| Formula | Space group | Case | expt. | Method | Remark | Result |
|---|---|---|---|---|---|---|
| chalcopyrite CdSnAs₂ | I-42d | - | band gap 0.26 eV (chalcopyrite, 298 K) | HISS | - | theoretical VBM–CBM gap 0.6 eV |
| Au4 Ga1 La2 Sn1 Zn2 | C222 | - | - | MACE-MPA-0 (machine-learned potential) | - | bulk elastic modulus 79 GPa |
| half-Heusler ZrNiGe | F-43m | - | - | DFT-PBEsol | - | lowest Γ-point phonon frequency excluding acoustic modes (imaginary reported as negative) 218.1 cm-1; optical anisotropy Δn (ne − no) 0.000 |
| Au1 Cs1 Mg1 S1 Se1 | C2/m | - | - | DFT-HSE06 | doubtful: it includes the strain energy of another functional's geometry | ΔH_mix relative to CsMgAuS₂ (Cmme) and CsMgAuSe₂ (Cmme) 2.092 meV per atom |
| Al3 Ga2 In1 P6 | P-4m2 | - | - | GFN1-xTB (tight binding) | - | lowest Γ-point phonon frequency excluding acoustic modes (imaginary reported as negative) 51.77 cm-1 |
| Hf1 O3 Sn1 | R-3c | - | - | MS0 | - | harmonic mean of the directional hole effective masses 0.541 mₑ; relative energy vs. the R3m polymorph 93.68 meV per atom |
| Cl6 Cs1 Na2 Rh1 | R-3 | at 2 GPa | - | DFT-r2SCAN | - | static k value 4 |
| ordered GaP₀.₂₅As₀.₂₅Sb₀.₅ | I-4 | - | - | PET-MAD-S 1.6 (machine-learned potential) | - | polycrystalline shear modulus in the Voigt-Reuss-Hill approximation 37.06 GPa; VRH Young's modulus 91.85 GPa; elastic stiffness constant C11 93.45 GPa; elastic stiffness constant C12 40.89 GPa; elastic stiffness constant C13 42.03 GPa; elastic stiffness constant C33 91.15 GPa |